polar orthorhombic (space group No. 29) ZrO2 co-substituted with Y (12.5% of cation sites) and Ge (6.25% of cation sites) plus compensating O-site vacancies (3.12% of O sites), cell and ions relaxed to zero stress, single Zr26Y4Ge2O62 SQS cell | hybrid DFT (HSE06) (remark: not checked against measurements; the polar phase is strongly distorted) | cell length a: 5.260 Å | lattice constant b: 5.099 Å | lattice constant c: 5.126 Å
ZnF2(110), ligand transfer F* + Al(CH3)3 → CH3* + AlF(CH3)2, which hands CH3 to a top Zn atom (originally bonded to 5 F), 1.65 nm² cell | r2SCAN+rVV10 | ZPE correction to the adsorption energy before reaction: 0.02 eV | ZPVE correction to ΔE_rxn (separated products relative to separated reactants): 0.00 eV
gaseous GeH3(SiMe3), name: (trimethylsilyl)germane | r2SCAN-D4//ωB97X-D3(BJ) (remark: this method's mean absolute error is over its lab check's limit) | vertical IE: 9.19 eV
the reaction CH3CH2CH2CH* → CH3CH2CH2C* + H* on Ir(211) | harmonic transition-state theory on optB88-vdW//rev-vdW-DF2 (remark: the same calculation in rev-vdW-DF2 missed its lab check on barriers) | log10 of the forward rate coefficient in s⁻¹ at 200 °C: 10.0 | log10 of the forward rate coefficient in s⁻¹ at 300 °C: 10.6 | log10 of the forward rate coefficient in s⁻¹ at 400 °C: 11.0 | log10(k_rev/s⁻¹) at 300 °C, per site at unit coverages: 6.1
InGaZnO4 in the R3m structure with 11.1% Hf occupancy of the Zn positions (dopant density 1.4×10²¹ cm⁻³), Ga and Zn ordered into separate layers, periodic impurities in the neutral charge state, lattice vectors from r2SCAN before doping, SOC off | HSE06 on r2SCAN geometries (remark: not checked against measurements) | EF − EC: 1.949 eV
tungsten silicide (#139), native tungsten interstitial | PBEsol + dilute-defect thermodynamics (remark: not checked against measurements; a host atom left its site as it relaxed; may not be converged with the cell's size) | effective defect formation energy in the stoichiometric compound at low temperature: 9.58 eV
InGaZnO4 quenched into the amorphous state at 270 K ps⁻¹, Zn atom (bonded to 4 O; 3.00 Å from the defect) at interstitial H (charge -1; as a hydroxyl; nearest metals Ga at 2.4 Å, In at 2.6 Å, In at 2.6 Å, Zn at 3.0 Å and Ga at 3.2 Å) | LAK on r2SCAN geometries (remark: such values missed their lab check; a learned potential made the glass; it may ionize in a larger cell; metals trap two of the electrons, and in HSE06 such forms are almost never as stable as charge +1; includes a lasting rearrangement of the glass) | ⁶⁷Zn quadrupolar coupling constant C_Q: 19.7 MHz
(CH3)2NNH2_ads on molybdenum (110) | RPBE//rev-vdW-DF2 (remark: the same calculation in rev-vdW-DF2 missed its lab check) | ΔE_ads (negative for stable adsorption): -0.61 eV | formation energy referenced to gas-phase CH4, NH3 and H2: 3.30 eV
Pca2₁ Hf0.5Zr0.5O2 with 6.25% Ti on the cation sites, zero stress, single Hf15Zr15Ti2O64 SQS, homogeneous polarization switching via the tetragonal phase | HSE06 on r2SCAN+rVV10 geometries (remark: not checked against measurements) | energy barrier to polarisation reversal, ΔEb: 50.6 meV per formula unit
m-ZrO2 (P21/c) with 12.5 cat.% Si clustered on adjacent cation sites, Zr28Si4O64 supercell, zero stress | hybrid DFT (HSE06) (remark: not checked against measurements) | tr(ε∞)/3: 4.32
Ni2Al3 (#164), H trapped at a vacancy of Al, lowest in energy of the symmetry-distinct Al sites, H–Ni coordination number 1 | PBEsol on rescaled r2SCAN geometries (remark: not checked against measurements; includes the vacancy's move to another kind of site) | interstitial H–vacancy binding energy without zero-point correction (positive = attractive): 0.79 eV | vacancy trap binding energy for the hydrogen interstitial (attraction positive, r2SCAN ZPVE included): 0.83 eV
BaPtCd2 (#63), r²SCAN meta-GGA geometry, axes labelled b, c, a from longest to shortest | r2SCAN + Boltzmann transport with a constant mean free path (remark: this method missed its lab check; a component's sign depends on the scattering that is assumed; the bands' parts of the mean Hall coefficient nearly cancel, so unequal scattering could change even its sign; so anisotropic that a polycrystal's value can lie far from the mean) | 295 K ordinary Hall coeff. (low field, B along a, − for electrons, + for holes): 6.76 ×10⁻¹⁰ m³/C | normal Hall coefficient at 295 K (low field along b, negative for n-type conduction): -0.165 ×10⁻¹⁰ m³/C | ordinary Hall coefficient R0 in the low-field limit (T = 295 K, H ∥ c, negative for electrons): -1.92 ×10⁻¹⁰ m³/C | ordinary Hall effect (OHE) coefficient averaged over orientations at 295 K (weak field, negative for electrons): 1.56 ×10⁻¹⁰ m³/C
the reaction Ru(EtCp)2* + O* → Ru(cyclo[C(CHCH3)CHCHCHCH])(EtCp)* + OH* on Ru(0001) | harmonic transition-state theory on RPBE//rev-vdW-DF2 (remark: no saddle, and the path may rise further) | log₁₀(k1/s⁻¹), forward step, per site with θ = 1 for each adsorbed reactant, T = 200 °C: -2.7 | log₁₀(k1/s⁻¹), forward step, per site with θ = 1 for each adsorbed reactant, T = 300 °C: 0.0 | log₁₀(k1/s⁻¹), forward step, per site with θ = 1 for each adsorbed reactant, T = 400 °C: 2.0 | log10(k_rev/s⁻¹) at 300 °C, per site at unit coverages: -2.3
pair of neutral Ca and Lu atoms in vacuum, lowest-energy state found, with respect to the isolated atoms | scalar-relativistic r2SCAN (remark: not checked against measurements) | interatomic potential at 2.2 Å: 1.468 eV | interatomic potential at 2.4 Å: 0.493 eV | interatomic potential at 2.6 Å: -0.106 eV | interatomic potential at 2.8 Å: -0.430 eV
gas-phase dissociation MoCl(NCMe)2 → Mo(NCMe)2 + Cl, NCMe: acetonitrile | r2SCAN-D4//ωB97X-D3(BJ) (remark: not checked against measurements; an electronic state is unsure) | BDE(0 K): 4.46 eV
Sn_3 cluster on Si(111):H with each top-layer Si atom bonded to one H, minimum-energy configuration found, non-reacted with the surface | rev-vdW-DF2 (remark: the same calculation in r2SCAN+rVV10 missed its lab check; rests on an intact structure that is metastable against reacting with the surface; the program warned about an electronic state) | mean adsorption energy per atom relative to free atoms (positive = exothermic): 2.13 eV
pair of neutral Mn and Mo atoms in vacuum, lowest-energy state found, with respect to the isolated atoms | scalar-relativistic MP2 (remark: not checked against measurements; far from CCSD(T), as second order isn't enough) | interatomic potential at 1.2 Å: 24.74 eV | interatomic potential at 1.3 Å: 8.219 eV | interatomic potential at 1.4 Å: -2.510 eV | interatomic potential at 1.5 Å: -6.892 eV | interatomic potential at 1.8 Å: -2.120 eV
α-cristobalite SiO2(101) with 4.9 single silanols per nm², reaction O-SiH2(NEt2)* → O-SiH3* + EtN=CHMe (β-hydride elimination; following O-H* + SiH2(NEt2)2 → O-SiH2(NEt2)* + HNEt2; the grafted Si is bonded to one O of the surface), 1.63 nm² cell | HSE06-D3(BJ)//r2SCAN+rVV10 (remark: not checked against measurements) | net reaction energy to the desorbed, separated products: 2.17 eV | reaction energy to the separated products at the best site found: 2.12 eV | reaction energy, final state = products on the surface before desorption: 1.39 eV | energy required to desorb the gaseous product: 0.78 eV
baddeleyite (zirconium(IV) oxide), vacant oxygen site next to a germanium-for-zirconium substitution, charge-state-specific ground-state geometry | DFT (r2SCAN) (remark: not checked against measurements) | lowest principal value of the force dipole tensor at defect charge q = 0 (positive when it dilates the crystal): 1.5 eV | median of the three elastic dipole tensor eigenvalues for the defect with charge 0 (positive when the crystal tends to expand): 5.0 eV | P1 in the 0 charge state (elastic dipole principal values ordered P1 ≥ P2 ≥ P3, positive for dilatation of the crystal): 5.8 eV
electron-induced loss of a singly charged fluorine cation from gas-phase GaF2 leaving neutral GaF and 2 free electrons | r2SCAN-D4//ωB97X-D3(BJ) (remark: not checked against measurements) | 0 K thermochemical limit for the reaction: 20.62 eV
titanium disilicide (#70), S trapped at a vacancy of Si, S with 5 Ti and 7 Si neighbors, incl. vacancy formation, μ_S from H2S with H2 released, μ_Si from pure Si | PBEsol on rescaled r2SCAN geometries (remark: not checked against measurements) | dissolution energy neglecting zero-point vibrations: -0.08 eV | solution energy E_sol with r²SCAN ZPE: -0.17 eV
pair of neutral Sn and Sb atoms in vacuum, lowest electronic state found, head-on collision, vs. center-of-mass energy | scalar-relativistic Hartree-Fock (remark: not checked against measurements) | distance of closest approach at 1000 eV: 0.735 Å | distance of closest approach at 3000 eV: 0.530 Å
dissociative electron attachment to gas-phase ScO(OH) yielding O⁻ and Sc(OH) | r2SCAN-D4//ωB97X-D3(BJ) (remark: not checked against measurements) | 0 K thermochemical limit for the reaction: 5.47 eV
amorphous In-Ga-Zn-O (In:Ga:Zn = 2:2:1), In atom (bonded to 6 O; 3.06 Å from the defect) at interstitial H (charge -1; as a hydroxyl; nearest metals Ga at 2.7 Å, In at 2.7 Å, In at 2.8 Å, In at 2.9 Å and In at 3.1 Å) | DFT (r2SCAN) (remark: not checked against measurements; a learned potential made the glass; metals trap two of the electrons, and in HSE06 such forms are almost never as stable as charge +1; without the cell's charged background, about 0.2 eV higher per unit of positive charge; with the core hole its sign may differ) | In 1s binding energy shift in the initial-state approximation, relative to the In mean in the pristine film: 0.07 eV | initial-state chemical shift of the In 1s XPS binding energy from the same atom's defect-free value: 0.12 eV
pair of neutral Al and Re atoms in vacuum, Φ = V/VC, with VC the bare-nucleus Coulomb repulsion, lowest electronic state found | scalar-relativistic r2SCAN (remark: not checked against measurements; lacks spin-orbit coupling, which matters here) | screening function φ(0.9 Å): 0.0114 | screening function φ(1 Å): 0.00808 | screening function φ(1.1 Å): 0.00569 | screening function φ(1.2 Å): 0.00399 | screening function φ(1.3 Å): 0.00281 | screening function φ(1.4 Å): 0.00194
isolated Cu atom on free-standing monolayer 1H-MoS2 containing a tilt grain boundary of misorientation angle 21.8° made of 5- and 7-membered rings with Mo-Mo homoelemental bonds | HSE06+rVV10 on r2SCAN+rVV10 geometries (remark: the same calculation in r2SCAN+rVV10 missed its lab check) | E_ads at the most favorable site, referenced to the isolated atom, positive for binding: 3.56 eV | penetration transition-state energy vs. free atom: -2.38 eV | energy of the most strongly bound site measured from the adatom state on the pristine sheet: -2.19 eV | energy at the through-sheet saddle point with respect to an adatom on the defect-free sheet: -1.01 eV
β-trisilicon tetranitride (#176), osmium-for-silicon substitution, total magnetic moment 0 μB for q = 0 and 1 μB for q = -1 | hybrid DFT (HSE06) (remark: from an extrapolated curve; such barriers missed their lab check, and real ones can be far lower) | classical activation energy for electron capture at charge 0, from the CC diagram: 0.76 eV
bare Pt(111), reaction HfCp2Me2 → C12H15Hf* + H* (by C-H scission; HfCp2Me2 = bis(cyclopentadienyl)dimethylhafnium), 1.07 nm² cell | RPBE//r2SCAN+rVV10 (remark: not checked against measurements; its electronic state is in doubt) | energy of the adsorbed products relative to the separated reactants: 0.61 eV
a-HfO2 with an OH site density of 6.7 sites/nm², reaction [C4H9O3P]H* + HfCl4 → [C4H9O3P]HfCl3* + HCl at a full inhibitor layer of butylphosphonic acid (bound by BuPO3H2 + OH* → PC4H10O3* + H2O; 3.3 per nm²), less one molecule per cell,, supercell area of 1.19 nm² | HSE06-D3(BJ)//r2SCAN+rVV10 (remark: not checked against measurements; one patch of a glass that a learned potential made; the reference layer relaxed to a lower form) | ETS relative to the separated reactants: -0.99 eV | activation barrier from the adsorbed state: 0.98 eV | energy of the adsorbed products relative to the separated reactants: -1.26 eV | net reaction energy with reactants and products at infinite separation: -1.13 eV
HfCuSi (#62), relaxed using the r2SCAN functional, b the shortest axis and c the longest | LAK | mean Fermi velocity vF: 4.36 ×10⁵ m/s
adlayer of Cl* on ScSi(010) (Sc/Si termination, c < a < b), A = 1.16 nm² | optB88-vdW//rev-vdW-DF2 (remark: not checked against measurements; the program warned about an electronic state) | E_f per adsorbate at 0.9 nm⁻² (average, referenced to Cl2(g)): -3.51 eV | E_f per adsorbate at 3.4 nm⁻² (average, referenced to Cl2(g)): -3.46 eV | E_f per adsorbate at 5.2 nm⁻² (average, referenced to Cl2(g)): -3.30 eV | E_f per adsorbate at 6.9 nm⁻² (average, referenced to Cl2(g)): -3.20 eV | E_f per adsorbate at 7.7 nm⁻² (average, referenced to Cl2(g)): -3.02 eV
proton bound to O at the head-to-tail 90° domain wall on (101) in tetragonal PbTiO3, defect at (0.5, 0.5, 0) in the nonpolar prototype cell, charge +1, areal density on the wall of 1 per 89 Å² | r2SCAN+rVV10 (remark: not checked against measurements; the periodic cell distorts the wall's potential step; uncorrected for its images' field, which can attract the wall; a lower bound) | ΔE_barrier for the DW to pass the defect, overall, easier direction: 0.175 eV | overall migration barrier of the domain wall past the defect in the harder direction: 0.204 eV